Compound; Space group; Method; E_form [eV/atom]
Ni2LaSbN; #63; r2SCAN+rVV10; -0.75